Simulation summary

Within a symmetry test for piezoelectricity, LuVO3 (#62) is found to have a largest ratio of the squared effective piezoelectric coefficient e31,f to the absolute permittivity of 0.0 GPa, a piezoelectric d coefficient for hydrostatic loading of 0.0 pC/N, a largest shear piezoelectric strain constant of 0.0 pC/N and a k²_max (thickness-shear mode) of 0.0 %.

LaMoO3 (#62) was studied in a symmetry test for piezoelectricity, where its largest ratio of the squared effective piezoelectric coefficient e31,f to the absolute permittivity equals 0.0 GPa, its piezoelectric d coefficient for hydrostatic loading equals 0.0 pC/N, its largest shear piezoelectric strain constant equals 0.0 pC/N and its k²_max (thickness-shear mode) equals 0.0 %.